DFT results

Compound, Case, Theory, Remark, Result
As vacancy near the Al2O3/In0.5Ga0.5As(001) interface with As termination, "6.8 Å from interface 1 toward the In0.5Ga0.5As bulk, top As-terminated (001) In0.5Ga0.5As/Al2O3 boundary, bonds to 2 Ga + 2 In", TASK, one site in one model; a metastable level in HSE06; the defect moves or rebonds away from this site; includes a wider rearrangement of the stack; not converged with the cell's size; the same calculation in HSE06 missed its lab check, thermodynamic charge-state transition energy (-2/-3) from the valence band top of In0.5Ga0.5As 0.67 eV
As vacancy in the interfacial region of pseudomorphic In0.5Ga0.5As on InP(001), "6.6 angstroms inside the In0.5Ga0.5As from interface 1, at a site with 2 Ga and 2 In bonds", HSE06, one site in one model; one charge is only metastable; this method missed its lab check, "thermodynamic charge-state transition energy (+3/+1) from the valence band top of In0.5Ga0.5As -0.26 eV; E_C − E_t (+3/+1, In0.5Ga0.5As) 0.77 eV; thermodynamic charge-state transition energy (+3/+1) from the valence band top of InP 0.21 eV; E_C − E_t (+3/+1, InP) 1.11 eV; thermodynamic charge-state transition energy (+2/+1) from the valence band top of In0.5Ga0.5As -0.55 eV; E_C − E_t (+2/+1, In0.5Ga0.5As) 1.06 eV"
an As vacancy near the interface of pseudomorphic In0.5Al0.5As on In0.5Ga0.5As(001), "3.7 Å into the In0.5Ga0.5As from interface 1, at a site bonded to 2 Ga + 2 In", HISS, one site in one model; a metastable level in HSE06; the same calculation in HSE06 missed its lab check, thermodynamic charge-state transition energy (+3/+2) from the valence band top of In0.5Ga0.5As 0.16 eV